compound	space group	case	method	remark	¹⁷O HFC principal value Aii (lowest in magnitude) [MHz]	intermediate-magnitude principal value of the ¹⁷O hyperfine tensor [MHz]	largest-magnitude principal value of the ¹⁷O hyperfine tensor [MHz]	core contribution to the ¹⁷O Fermi contact term [MHz]
α-quartz silica	P3221, no. 154	As(Si)-P(Si) pair, charge +1, spin 1/2, about C1 symmetry, nucleus: O with 1 Si at 1.65 Å and 1 As at 1.78 Å, 1.78 Å from the atom with the most spin	hybrid DFT (HSE06)	this charge is never the stable one	-17.1	-17.7	-146	35.2
θ-alumina	-	point defect H(i), charge 0, spin 1/2, about Cs symmetry, nucleus: O with 1 H at 1.52 Å and 3 Al at 1.78 to 1.92 Å, 1.52 Å from the atom with the most spin	hybrid DFT (HSE06)	this charge is never the stable one	-105	-105	-200	25.0
baddeleyite-type hafnium oxide	-	Mg(Hf)-H(i) pair, charge 0, spin 1/2, about C1 symmetry, nucleus: O with 1 Mg at 2.13 Å and 3 Hf at 2.14 to 2.22 Å, 2.6 Å from the atom with the most spin	hybrid DFT (HSE06)	this charge is never the stable one	0.10	0.33	-14.8	3.99